Computed values

Formula & Space group & Method & Result \\
\hline
IrPt2 & P63/mmc & DFT-r2SCAN & hyperbolic bandwidth 0.00 eV; CIE 1976 a,b chroma 4; CIELAB lightness 90; colour coordinate a* 1; b* value 4; smallest principal plasma frequency ħω_p 6.76 eV \\
Cs2Au & I4/mmm & DFT-r2SCAN & hyperbolic bandwidth 0.00 eV; CIE 1976 a,b chroma 35; CIELAB lightness 26; colour coordinate a* 32; b* value -14; smallest principal plasma frequency ħω_p 1.78 eV \\
ZrTaC2 & R-3m & DFT-r2SCAN & hyperbolic bandwidth 0.00 eV; CIE 1976 a,b chroma 11; CIELAB lightness 58; colour coordinate a* 4; b* value -10; smallest principal plasma frequency ħω_p 6.08 eV \\
Pt3S4 & Fmmm & r2SCAN+rVV10 & hyperbolic bandwidth 0.00 eV; CIE 1976 a,b chroma 10; CIELAB lightness 62; colour coordinate a* 1; b* value -10; smallest principal plasma frequency ħω_p 1.52 eV \\
Ba2InO & Cmcm & r2SCAN+rVV10 & hyperbolic bandwidth 0.25 eV; CIE 1976 a,b chroma 7; CIELAB lightness 75; colour coordinate a* -2; b* value 7; smallest principal plasma frequency ħω_p 0.89 eV \\
ordered Mg0.5Cd0.5 & Pm-3m & DFT-r2SCAN & hyperbolic bandwidth 0.00 eV; CIE 1976 a,b chroma 3; CIELAB lightness 94; colour coordinate a* -3; b* value 0.0; smallest principal plasma frequency ħω_p 8.55 eV \\
ε-cobalt monosilicide & - & DFT-r2SCAN & hyperbolic bandwidth 0.00 eV; CIE 1976 a,b chroma 3; CIELAB lightness 72; colour coordinate a* -3; b* value 1; solar-weighted absorptance of a planar surface 54 % \\
Ho5Si3C & P63/mcm & DFT-r2SCAN & hyperbolic bandwidth 0.00 eV; CIE 1976 a,b chroma 7; CIELAB lightness 73; colour coordinate a* -6; b* value 1; smallest principal plasma frequency ħω_p 1.24 eV \\